Calculated properties

Within r2SCAN, the point defect As_Te in orthorhombic ordered Cd₀.₇₅Hg₀.₂₅Se₀.₅Te₀.₅ (#35) (1 in every 8 substituted) (remark: doubtful) is found to have a substitution energy of 1.40 eV.
Within r2SCAN, orthorhombic Zr₃Hf₂TiPd₆ (#65) is found to have a density of states within about 0.4 eV of the Fermi level of 0.891 states/eV per atom and an energy of mixing from ZrTiPd2 and ZrHfPd2 in the P4/mmm structure of 2.439 meV/atom.
Within PBEsol, the point defect Se_N in tetragonal manganese(II) nitride (#139) (1 in every 16 substituted) (remark: doubtful: the result may have an error that comes from the set-up or the analysis) is found to have a largest spin moment on one atom of 2.692 μB.
The point defect In_Sn in orthorhombic Ca₅Sn₂Sb (#69) (1 in every 8 substituted) was studied in r2SCAN, where its substitution energy equals 0.82 eV.
C substituting for O (site 1 of 2) in ZnTa2O6 (P42/mnm) (4.17% C) was studied in PBEsol, where its net spin moment of the cell equals 2 μB.
hexagonal Ta₄B₃Sn (#194) was studied in LDA, where its density of states within about 0.4 eV of the Fermi level equals 0.264 states/eV per atom.
Cr3HfTi2N6 (P3m1) was studied in M06-SX, where its largest spin moment on one atom equals 2.908 μB.
Within PET-MAD-S 1.6 (machine-learned potential), tetragonal PdPtSn₄ (#123) is found to have a shear modulus (Hill average) of 20.65 GPa, a Young's modulus (Hill average) of 57.06 GPa, an energy of mixing from PtSn2 and PdSn2 in the Fm-3m structure of 3.992 meV/atom, a Poisson's ratio (Hill average) of 0.382, a longitudinal speed of sound in a polycrystal of 3.392 km/s and a transverse speed of sound in a polycrystal of 1.484 km/s.
Within MS0, tetragonal Ag₂ZnSiO₄ (#82) is found to have a hole mass (harmonic mean over directions) of 2.361 m_e.
Within HSE06, the (001) face of monoclinic manganese metagermanate (#15) (film thickness 5.2 Å) (remark: not the ground state; doubtful: two programs disagree under PBEsol) is found to have a largest spin moment on one atom of 4.217 μB.
The (010) face of monoclinic Sr₃In₄Al₂ (#12) (film thickness 4.9 Å) was studied in vdW-DF, where its density of states within about 0.2 eV of the Fermi level equals 0.601 states/eV per atom.
A neutral Ga-on-Zn antisite (site 3 of 3) in Sr2Zn4Ga3Ge (C222) (30-atom cell, from the pure elements) was studied in HSE06 (remark: doubtful: it includes the strain energy of another functional's geometry), where its formation energy equals -0.22 eV.
The point defect Ge_Si (4-fold site) in orthorhombic Ca₂Ni₄AlSi₃ (#21) (1 in every 9 substituted) was studied in PET-OMAD-S (machine-learned potential), where its substitution energy equals 0.19 eV.
The (100) face of tetragonal Sc₄Bi₂O (#139) (film thickness 10.7 Å) was studied in PBEsol, where its density of states within about 0.2 eV of the Fermi level equals 1.019 states/eV per atom.
The (100) face of tetragonal BaMg₂Ge₂ (#139) (film thickness 6.9 Å) was studied in r2SCAN, where its mean distance to the nearest neighbour equals 2.805 Å, its distance between the film's outermost nuclei equals 4.803 Å and its shortest distance between two atoms equals 2.497 Å.
Within r²SCAN+rVV10, the (110) face of tetragonal FeNiZn₂ (#123) (film thickness 5.5 Å) is found to have a surface energy of 2.08 J/m2.